First-principles data

| Crystal | Space group | System | Theory | Calculated min. direct gap [eV] |
|---|---|---|---|---|
| AlB<sub>2</sub>N<sub>3</sub> | C2/m | under 1.5 GPa | HSE06@PBE | 4.519 |